formula & symmetry & method & net spin moment [μ_B/atom] & experiment \\
\hline
CrFe2Al & F-43m & r2SCAN & 1.88 & CrFe2Al (L21, Fm-3m): saturation moment per atom 0.417 μB (4.2 K) \\
Li$_{4}$MnVP$_{3}$O$_{12}$ & P1 & HSE06 & 0.33 & - \\